First-principles data

CdSb2F8 (C2/m) by r2SCAN with spin–orbit coupling -> valence-band spin splitting 0.00 meV, valence-band spin-splitting coefficient α 0.00 eV Å, spin splitting ΔCB 0.00 meV, SOC-induced spin-splitting parameter α (conduction band) 0.00 eV Å
SnF3 (P42/mcm) by r2SCAN with spin–orbit coupling -> valence-band spin splitting 0.00 meV, valence-band spin-splitting coefficient α 0.00 eV Å, spin splitting ΔCB 0.00 meV, SOC-induced spin-splitting parameter α (conduction band) 0.00 eV Å
Cs5AsS4Cl2 (Amm2) by r2SCAN with spin–orbit coupling -> valence-band spin splitting 1 meV, spin splitting ΔCB 1 meV
SrSnSe2 (Pmn21) by r2SCAN with spin–orbit coupling -> valence-band spin splitting 20 meV, spin splitting ΔCB 91 meV
SnGeO3 (R-3) by r2SCAN with spin–orbit coupling -> valence-band spin splitting 0.00 meV, valence-band spin-splitting coefficient α 0.00 eV Å, spin splitting ΔCB 0.00 meV, SOC-induced spin-splitting parameter α (conduction band) 0.00 eV Å
Tl2InAlF6 (R-3) by r2SCAN with spin–orbit coupling -> valence-band spin splitting 0.00 meV, valence-band spin-splitting coefficient α 0.00 eV Å, spin splitting ΔCB 0.00 meV, SOC-induced spin-splitting parameter α (conduction band) 0.00 eV Å
BaThWN4 (P21/m) by r2SCAN with spin–orbit coupling -> valence-band spin splitting 0.00 meV, valence-band spin-splitting coefficient α 0.00 eV Å, spin splitting ΔCB 0.00 meV, SOC-induced spin-splitting parameter α (conduction band) 0.00 eV Å
Ba2NAt (R-3m) by r2SCAN with spin–orbit coupling -> valence-band spin splitting 0.00 meV, valence-band spin-splitting coefficient α 0.00 eV Å, spin splitting ΔCB 0.00 meV, SOC-induced spin-splitting parameter α (conduction band) 0.00 eV Å
Ca2ZnSi2O7 (P-421m) by r2SCAN with spin–orbit coupling -> valence-band spin splitting 0.00 meV, spin splitting ΔCB 0.00 meV
Ga2Ge2O7 (C2/m) by r2SCAN with spin–orbit coupling -> valence-band spin splitting 0.00 meV, valence-band spin-splitting coefficient α 0.00 eV Å, spin splitting ΔCB 0.00 meV, SOC-induced spin-splitting parameter α (conduction band) 0.00 eV Å
6H-cadmium(II) iodide (P3m1) by r2SCAN with spin–orbit coupling -> valence-band spin splitting 0.00 meV, spin splitting ΔCB 0.00 meV, SOC-induced spin-splitting parameter α (conduction band) 0.08 eV Å
C2H6N4S (P-1) by r2SCAN with spin–orbit coupling -> valence-band spin splitting 0.00 meV, valence-band spin-splitting coefficient α 0.00 eV Å, spin splitting ΔCB 0.00 meV, SOC-induced spin-splitting parameter α (conduction band) 0.00 eV Å
C7H10N6O8 (C2/c) by r2SCAN with spin–orbit coupling -> valence-band spin splitting 0.00 meV, valence-band spin-splitting coefficient α 0.00 eV Å, spin splitting ΔCB 0.00 meV, SOC-induced spin-splitting parameter α (conduction band) 0.00 eV Å
Tl2TeOF4 (Cmcm) by r2SCAN with spin–orbit coupling -> valence-band spin splitting 0.00 meV, valence-band spin-splitting coefficient α 0.00 eV Å, spin splitting ΔCB 0.00 meV, SOC-induced spin-splitting parameter α (conduction band) 0.00 eV Å
TlInSiS4 (Pnma) by r2SCAN with spin–orbit coupling -> valence-band spin splitting 0.00 meV, valence-band spin-splitting coefficient α 0.00 eV Å, spin splitting ΔCB 0.00 meV, SOC-induced spin-splitting parameter α (conduction band) 0.00 eV Å
Zr3Ni3Bi4 (I-43d) by r2SCAN with spin–orbit coupling -> valence-band spin splitting 12 meV, spin splitting ΔCB 6 meV
RbKTi4(PO4)6 (R-3) by r2SCAN with spin–orbit coupling -> valence-band spin splitting 0.00 meV, valence-band spin-splitting coefficient α 0.00 eV Å, spin splitting ΔCB 0.00 meV, SOC-induced spin-splitting parameter α (conduction band) 0.00 eV Å
Zn3Al2S6 (R3) by r2SCAN with spin–orbit coupling -> valence-band spin splitting 7 meV, spin splitting ΔCB 0.00 meV
C10H8N2S (P-1) by r2SCAN with spin–orbit coupling -> valence-band spin splitting 0.00 meV, valence-band spin-splitting coefficient α 0.00 eV Å, spin splitting ΔCB 0.00 meV, SOC-induced spin-splitting parameter α (conduction band) 0.00 eV Å
TlAgF2 (Amm2) by r2SCAN with spin–orbit coupling -> valence-band spin splitting 57 meV, spin splitting ΔCB 9 meV, SOC-induced spin-splitting parameter α (conduction band) 0.19 eV Å
Cs4KCuO2S (P4/mmm) by r2SCAN with spin–orbit coupling -> valence-band spin splitting 0.00 meV, valence-band spin-splitting coefficient α 0.00 eV Å, spin splitting ΔCB 0.00 meV, SOC-induced spin-splitting parameter α (conduction band) 0.00 eV Å
NaCuS2 (Pnnm) by r2SCAN with spin–orbit coupling -> valence-band spin splitting 0.00 meV, valence-band spin-splitting coefficient α 0.00 eV Å, spin splitting ΔCB 0.00 meV, SOC-induced spin-splitting parameter α (conduction band) 0.00 eV Å
GeAsSe (Pnna) by r2SCAN with spin–orbit coupling -> valence-band spin splitting 0.00 meV, valence-band spin-splitting coefficient α 0.00 eV Å, spin splitting ΔCB 0.00 meV, SOC-induced spin-splitting parameter α (conduction band) 0.00 eV Å
TlV2O4(IO3)3 (Ima2) by r2SCAN with spin–orbit coupling -> valence-band spin splitting 3 meV, spin splitting ΔCB 0.00 meV
Fr4KCl5 (Immm) by r2SCAN with spin–orbit coupling -> valence-band spin splitting 0.00 meV, valence-band spin-splitting coefficient α 0.00 eV Å, spin splitting ΔCB 0.00 meV, SOC-induced spin-splitting parameter α (conduction band) 0.00 eV Å
KYZnBr6 (P-31c) by r2SCAN with spin–orbit coupling -> valence-band spin splitting 0.00 meV, valence-band spin-splitting coefficient α 0.00 eV Å, spin splitting ΔCB 0.00 meV, SOC-induced spin-splitting parameter α (conduction band) 0.00 eV Å
NaGeTaO5 (C2/c) by r2SCAN with spin–orbit coupling -> valence-band spin splitting 0.00 meV, valence-band spin-splitting coefficient α 0.00 eV Å, spin splitting ΔCB 0.00 meV, SOC-induced spin-splitting parameter α (conduction band) 0.00 eV Å
La2TiS5 (Pnma) by r2SCAN with spin–orbit coupling -> valence-band spin splitting 0.00 meV, valence-band spin-splitting coefficient α 0.00 eV Å, spin splitting ΔCB 0.00 meV, SOC-induced spin-splitting parameter α (conduction band) 0.00 eV Å
Cs2NaGaF6 (R-3m) by r2SCAN with spin–orbit coupling -> valence-band spin splitting 0.00 meV, valence-band spin-splitting coefficient α 0.00 eV Å, spin splitting ΔCB 0.00 meV, SOC-induced spin-splitting parameter α (conduction band) 0.00 eV Å
Mg3Si6P8 (P4332) by r2SCAN with spin–orbit coupling -> valence-band spin splitting 5 meV, spin splitting ΔCB 2 meV
CsAlSe2 (C2/c) by r2SCAN with spin–orbit coupling -> valence-band spin splitting 0.00 meV, valence-band spin-splitting coefficient α 0.00 eV Å, spin splitting ΔCB 0.00 meV, SOC-induced spin-splitting parameter α (conduction band) 0.00 eV Å
Cs2TiH4F10 (P21/c) by r2SCAN with spin–orbit coupling -> valence-band spin splitting 0.00 meV, valence-band spin-splitting coefficient α 0.00 eV Å, spin splitting ΔCB 0.00 meV, SOC-induced spin-splitting parameter α (conduction band) 0.00 eV Å